Ga-on-As substitution close to the HfO<sub>2</sub>/GaAs(110) heterointerface (1.1 Å into the GaAs from interface 1, the upper (110) face of GaAs against HfO<sub>2</sub>, site bonded to 3 Ga + 1 Hf) was studied in HISS (remark: one site in one model; shallow levels aren't counted), where its equilibrium trap charge state with the Fermi level at E<sub>v</sub> of GaAs equals 0.00 e and its q (E<sub>F</sub> at GaAs CBM) equals -2 e.